First-principles data

r2SCAN meta-GGA run on half-Heusler LuNiBi (F-43m), at 600 K finished: phonon frequency below which 50% of the heat is carried for a grain size of 100 nm = 71 1/cm, phonon frequency below which 90% of the heat is carried for a grain size of 100 nm = 118 1/cm
r2SCAN meta-GGA run on Ca₄SbAsO (I4mm, no. 107), at 600 K finished: phonon frequency below which 50% of the heat is carried for a grain size of 100 nm = 64 1/cm, phonon frequency below which 90% of the heat is carried for a grain size of 100 nm = 247 1/cm
r2SCAN meta-GGA run on SrRuTeO6 (P312), at 300 K finished: phonon frequency below which 50% of the heat is carried for a grain size of 100 nm = 74 1/cm, phonon frequency below which 90% of the heat is carried for a grain size of 100 nm = 181 1/cm
r2SCAN meta-GGA run on SrAu₂S₄ (I4₁/a, no. 88), at 600 K finished: phonon frequency below which 50% of the heat is carried for a grain size of 100 nm = 41 1/cm, phonon frequency below which 90% of the heat is carried for a grain size of 100 nm = 92 1/cm